formula & system & method & remark & result \\
\hline
sixfold-coordinated site on GaF3(01-12) & reaction Ga* + F* + CH4(g) → Ga(CH3)* + HF(g) at a top Ga atom (originally bonded to 6 F), 2.01 nm² cell & HSE06-D3(BJ)//r2SCAN+rVV10 & not checked against measurements; a state may be metastable & reaction energy of the ligand's uptake 0.73 eV \\
amorphous phase of In-Ga-Zn-O with 1:1:2 cation stoichiometry & O atom (bonded to 1 In and 3 Zn at 1.94 to 2.22 Å), defect-free, quenched sample 1 & LAK on r2SCAN geometries & such values missed their lab check; a learned potential made the glass & ¹⁷O NMR quadrupolar coupling parameter C_Q -1.39 MHz \\